LaY3O6 (space group R3), Hf substituting for La, 1 in 4 / DFT (r2SCAN) / total magnetic moment per cell 1 Bohr magnetons / maximum local spin moment 0.199 Bohr magnetons
Mg2YBiO6 (space group R3), W substituting for Bi, 1 in 4 / vdW-DF-C09 (remark: doubtful) / total magnetic moment per cell 0.053 Bohr magnetons / maximum local spin moment 0.003 Bohr magnetons
As6 Ga3 In4 Sb1 (space group R3m), neutral point defect Sb_In (site 4 of 4), 42 atoms/cell / DFT-PBEsol (remark: doubtful) / total magnetic moment per cell 0.247 Bohr magnetons / maximum local spin moment 0.041 Bohr magnetons
Cd1 Mg1 Se3 Zn1 (space group P3m1), point defect P_Se (next to 1 Cd and 3 Mg), on 1 of 12 sublattice sites / DFT (LDA) (remark: doubtful) / total magnetic moment per cell 0.000 Bohr magnetons / maximum local spin moment 0.000 Bohr magnetons
Th2S3-type Ti2O3, point defect Pb_Ti (site 2 of 2), on 1 of 16 sublattice sites / DFT (r2SCAN) / total magnetic moment per cell 0.000 Bohr magnetons / maximum local spin moment 0.001 Bohr magnetons
chalcopyrite AgAlS2, point defect Ni_Al, on 1 of 10 sublattice sites / r2SCAN+rVV10 / total magnetic moment per cell 3 Bohr magnetons / maximum local spin moment 1.497 Bohr magnetons
Ba2 Cr1 Nb1 O6 (space group Fm-3m), neutral point defect V_O, 40 atoms/cell / TM (remark: not the ground state) / total magnetic moment per cell 12 Bohr magnetons / maximum local spin moment 3.076 Bohr magnetons
L12 Pt3Sn (space group Pm-3m), point defect Ru_Sn, on 1 of 8 sublattice sites / v2-sregTM (remark: doubtful) / total magnetic moment per cell 0.768 Bohr magnetons